First-principles data

NiTi3Sn2(PO4)6 (R3); r2SCAN+U and HSE06 (remark: signs depend on the cell's orientation); piezoelectric polarisation per unit strain, e11 0.00 C m⁻²; piezoelectric polarisation per unit strain, e14 0.00 C m⁻²; piezoelectric polarisation per unit strain, e15 -0.24 C m⁻²; piezoelectric polarisation per unit strain, e22 0.03 C m⁻²; piezoelectric polarisation per unit strain, e31 -0.41 C m⁻²; piezoelectric polarisation per unit strain, e33 -0.71 C m⁻²
wolframite-type indium tantalate; r²SCAN; optical permittivity ε_opt 4.50; ionic part of the relative permittivity 12.5; RI 2.12; Δn 0.080; reflectance in the transparent region below the gap 0.129; electronic part of the polarisability (α_el) 9.32 Å³ per formula unit
Na2Tm2B2TeO10 (P21/c); r²SCAN; rms displacement of Na along the a axis at 298 K 0.122 Å; b-axis RMS displacement of Na at 298 K 0.118 Å; Na c-axis RMS displacement at 298 K 0.139 Å; rms displacement of Tm along the a axis at 298 K 0.065 Å; b-axis RMS displacement of Tm at 298 K 0.063 Å; Tm c-axis RMS displacement at 298 K 0.062 Å
AgIn2PSe2 (I-4m2); r2SCAN+rVV10 and r2SCAN; α_e 0.141; polaronic binding energy of a conduction electron 4.0 meV; m*_pol (electron) 0.057 m_0; valence-band Fröhlich constant 0.410; E_bind of the hole polaron 12 meV; effective mass of the hole polaron 0.60 m_0
Ga3AlN4 (Cm), at 600 K; r²SCAN; lattice thermal conductivity 56 W m-1 K-1; isotopically pure lattice thermal conductivity 57 W m-1 K-1; lattice contribution to the thermal conductivity with 100 nm grains 21 W m-1 K-1; lattice thermal diffusivity 17 mm²/s; C_V per unit volume 3.33 MJ/(m³ K); heat-capacity-weighted anharmonic linewidth-to-frequency ratio in percent 0.74
EuBi2O4Cl (P4/mmm); r2SCAN and HSE06; band center of the strongest IR absorption 289 cm-1; maximum IR mode intensity 4055 km/mol; total IR intensity 6484 km/mol; highest polar LO phonon frequency 537 cm-1
PtGeSe (Pca2_1); HSE06+SOC; intrinsic σ/τ along the a axis at 600 K 0.0016 ×10¹⁸ per Ω m s; intrinsic σ/τ along the a axis at 900 K 0.055 ×10¹⁸ per Ω m s; σ_b/τ (undoped, 600 K) 0.0016 ×10¹⁸ per Ω m s; σ_b/τ (undoped, 900 K) 0.055 ×10¹⁸ per Ω m s; intrinsic σ/τ along c at 600 K 0.0016 ×10¹⁸ per Ω m s; intrinsic σ/τ along c at 900 K 0.059 ×10¹⁸ per Ω m s
6H-Ba3Cr2MoO9, at 600 K; r2SCAN+U; a-axis phonon thermal conductivity κ_ph 3.1 W m-1 K-1; LTC along the b-axis 3.1 W m-1 K-1; lattice thermal conductivity κ_l in the c direction 3.6 W m-1 K-1
AlCrS3 (Cmc2_1), at 600 K; r2SCAN+rVV10; v_median of heat carriers along the axis of smallest κ 1.9 km s⁻¹; κ-weighted median phonon lifetime for transport along the least conductive direction 42 ps
Ca3Al2O6 (I4/mmm); r²SCAN; dE_g/dT due to thermal expansion at 300 K -0.19 meV/K; lattice expansion contribution to the zero-point renormalization of the band gap -45 meV; band gap shift at 300 K due to zero-point and thermal lattice expansion -81 meV
Sr5Co2N4 (P4/ncc), at 300 K; r²SCAN; lattice thermal conductivity 2.3 W m-1 K-1; isotopically pure lattice thermal conductivity 2.3 W m-1 K-1; lattice contribution to the thermal conductivity with 100 nm grains 1.6 W m-1 K-1; lattice thermal diffusivity 1.3 mm²/s; C_V per unit volume 1.72 MJ/(m³ K); heat-capacity-weighted anharmonic linewidth-to-frequency ratio in percent 3.3
BaPtO3 (barium platinate) (P6_3mc); r²SCAN (remark: signs depend on the cell's orientation); NLO coefficient d33 -3.53 pm/V; NLO coefficient d31 -1.50 pm/V